DFT results

formula	symmetry	case	theory	theoretical band gap [eV]
Bi₃TeSe₃	P2₁/m	(010) surface plane, 4.0 Å thick film	HSE	0.00